DFT results

## molybdenum cobalt germanide (MoCoGe) (F-43m, No. 216)
r2SCAN results
volumetric mass density: 8.61 g cm⁻³
E_hull (compound itself excluded from the hull): 125 meV atom⁻¹
cohesive energy (E_coh): 4.74 eV atom⁻¹
N(EF): 1.06 per eV per atom

## copper aluminum oxide (Cu7Al2O10) (P-1, No. 2)
r2SCAN+U+rVV10 results
volumetric mass density: 5.71 g cm⁻³
E_hull (compound itself excluded from the hull): 31 meV atom⁻¹

## Sb12SiO20 (I23, No. 197)
r2SCAN results
volumetric mass density: 6.13 g cm⁻³
E_hull (compound itself excluded from the hull): 69 meV atom⁻¹
cohesive energy (E_coh): 4.27 eV atom⁻¹

## ZnCrP2S6 (P21, No. 4)
r2SCAN+rVV10 results
volumetric mass density: 3.10 g cm⁻³
cohesive energy (E_coh): 3.64 eV atom⁻¹